DFT results

α-GeTe [R3m], neutral Ge-on-Te antisite, 32-atom cell / DFT (r2SCAN) (remark: doubtful) / M$_{tot}$ per cell: 0.443 μ_B / largest local magnetic moment (spin contribution): 0.071 μ_B